Simulation summary

We ran r²SCAN on YScAl (Cmcm) and found that its ΔEf is -0.33 eV atom⁻¹.
When Mn₇GeN₂ (P4/mmm) is calculated with r²SCAN, the modulus of rigidity is 65 GPa and the E is 163 GPa.
When CsYZnTe₃ (Cmcm) is calculated with r2SCAN+rVV10, the highest principal lattice thermal conductivity (LTC) at 300 K from an r2SCAN phonon BTE calculation is 1.95 W m⁻¹ K⁻¹.
We ran r2SCAN with the gap of HSE06, with independent particles on CaMg₂As₂ (P3̄m1) and found that its largest principal refractive index at 1310 nm is 2.90.
We ran r²SCAN on EuAl₂S₄ (Fddd) and found that its cell volume per atom is 22.9 A^3/atom.
We ran full matrix elements in PBEsol, on HSE06's bands on zinc-blende ZnS and found that its μe from full e–ph matrix elements is 440 cm2/V·s and its μp (full-matrix-element calculation) is 47 cm2/V·s.
We ran r2SCAN+rVV10 on Hf₃O₃N₂ (Cmcm) and found that its net spin moment is 0.00 μB per atom.
We ran r2SCAN+rVV10 on Nd2SiP (Cmcm) and found that its modulus of rigidity is 51 GPa and its E is 126 GPa.